{"formula": "thallium pentasulfide", "sg": "C2/m", "xc": "r²SCAN", "formation enthalpy [eV/atom]": -0.12}